Ta3Ag (space group Cmmm, no. 65) | r²SCAN | CIELAB lightness L*: 82 | CIELAB a*: 2 | CIELAB yellow-blue coordinate b*: 9 | CIELAB chroma C*: 9